A Si atom (bonded to 3 O at 1.62 to 1.66 Å and 1 Si at 2.36 Å; 1.6 Å from the defect's centre; 2.9 Å into the amorphous SiO2 from the interface) at an O vacancy (charge 0; 2.0 Å into the amorphous SiO2 from the interface) in a stack of m-HfO2(001) on a-SiO2 was studied in r2SCAN ΔSCF on HSE06 geometries (remark: atoms' shifts narrowly missed their lab check; one small model of the interface; the frozen core made Si's shifts 12% too large in test molecules), where its change in the same atom's Si 2p binding energy on introducing the defect equals -1.12 eV.
the Ag monomer at an A step (square microfacet) on Pt(111) was studied in transition-state theory on RPBE with PBEsol's prefactor (remark: the same calculation in r2SCAN+rVV10 missed its lab check on barriers), where its per-path rate constant for adatom hopping on the terrace at 25 °C equals 3.7e+10 s⁻¹.
V_O near the SiO2/Al0.25Ga0.75N interface on the polar faces of Al0.25Ga0.75N (1.0 Å into the amorphous SiO2 from interface 1, the metal face, (0001), of Al0.25Ga0.75N against SiO2) was studied in r2SCAN meta-GGA (remark: one site in one model; includes a wider rearrangement of the stack; the same calculation in HSE06 missed its lab check), where its E(+2/0) − E_V, with E_V of Al0.25Ga0.75N equals 1.69 eV.
AlSb (F-43m) at 6.25% Mg occupancy of the Al site (1.1×10²¹ Mg atoms per cm³) (periodic array of neutral dopants, at the undoped r2SCAN+rVV10 lattice, no spin-orbit coupling) was studied in HSE06 on r2SCAN geometries (remark: not checked against measurements), where its E_VBM − E_F equals 0.248 eV and its conduction band edge energy measured from the Fermi level equals 1.950 eV.
Within RPBE ΔSCF on r2SCAN+rVV10 geometries, an N atom (bonded to 2 C and Ti, and to Mo of the surface; one of 2 alike) of intact adsorbed Ti(NMe2)4 on Mo(110)-(2×1) with 0.5 ML of O in threefold hollow sites (coverage 0.89 per nm²) (remark: its lab check passed, but had no case like this; at best metastable, as a reacted form is lower) is found to have a binding energy of the N 1s photoemission line (zero at the Fermi level, calibrated using one measured line) of 397.86 eV.
Within rev-vdW-DF2, the reaction CH3C(CH2)NH2* → CH2C(CH2)NH2* + H* on Al/Cu-terminated η2-CuAl(001) (axes b < c < a) (remark: this method missed its lab check) is found to have a reaction barrier measured from the adsorbed reactant of 1.30 eV and a transition-state level on the energy profile, with the gas-phase reactant as zero of -0.68 eV.
Within HSE06 hybrid DFT, N_O + F near the interface of amorphous HfO2 on amorphous In2O3 (0.6 Å into the amorphous In2O3 from interface 1) (remark: one site in one model; shallow levels aren't counted; the defect moves or rebonds away from this site; a more oxidized form may be more stable; its depth differs with its charge) is found to have a charge state stable throughout the band gap of amorphous In2O3 of 4 e.
Within CCSD(T)//ωB97X-D3(BJ), the gas-phase abstraction GaF3 + GeH3 → GaF2 + GeH3F is found to have an enthalpy of reaction at 298 K of -8.8 kJ mol⁻¹.